First-principles data

crystal & space group & system & theory & lowest optical phonon at the zone centre (negative if imaginary) [cm⁻¹] \\
\hline
trigonal C2Si & P3m1, trigonal & -3.6% biaxial strain in the (0001) plane, other dimensions held & Tersoff (force field) & 252.8 \\